Calculated properties

crystal, symmetry, theory, theoretical minimum direct band gap [eV]
Sc₂Rh₂O₇ (scandium rhodium oxide), Fd-3m, HSE, 1.24